Calculated properties

compound	space group	case	method	surface energy per unit area [J m-2]
(001)-oriented La2NiAgZn surface	P21/m, no. 11	d_slab = 13.8 Å	r2SCAN+rVV10	0.9